Calculated properties

We ran HISS on a regular Si-Si bond with added 2 Cl near the interface of SiO<sub>2</sub> on Si(001) (model 2) (1.9 Å deep in Si, measured from interface 1) (remark: one site in one model; one charge is only metastable; the defect moves or rebonds away from this site; its depth differs with its charge; the same calculation in HSE06 missed its lab check) and found that its 0/-1 CTL with respect to the VBM of Si is 1.94 eV, its 0/-2 CTL with respect to the VBM of Si is 1.91 eV and its -1/-2 CTL with respect to the VBM of Si is 1.88 eV. When an O vacancy near the interface of HfO2/SiO2 on Si(001) (model 2) (0.1 Å into the amorphous SiO2 from interface 3, the second interface of SiO2 with HfO2, at a site bonded to 1 Hf + 1 Si) is calculated with HSE06 (remark: one site in one model; a nearby site is lower; a lower state of another sort isn't counted; includes a wider rearrangement of the stack; not converged with the cell's size; this method missed its lab check), the +2/0 CTL with respect to the VBM of Si is 0.64 eV, the depth of the (+2/0) transition level below the Si conduction band edge is 0.49 eV, the thermodynamic charge-state transition energy (+2/0) measured from the valence band top of amorphous HfO<sub>2</sub> is 3.38 eV, the trap level (+2/0) below E<sub>C</sub> of a-HfO<sub>2</sub> is 2.17 eV, the thermodynamic charge-state transition energy (+2/0) measured from the valence band top of amorphous SiO<sub>2</sub> is 4.22 eV and the trap level (+2/0) below E<sub>C</sub> of a-SiO<sub>2</sub> is 3.25 eV. We ran HISS on an O vacancy with added 2 F near the interface of Si4O5N2 on Si(001) (0.6 Å into the Si from interface 2) (remark: one site in one model; one charge is only metastable; the same calculation in HSE06 missed its lab check) and found that its +1/0 CTL with respect to the VBM of Si is -0.21 eV.